rev-vdW-DF2 predicts that GaAsSiSe (P3m1) (remark: without LO-TO splitting) has a top zone-centre optical mode of 434 1/cm.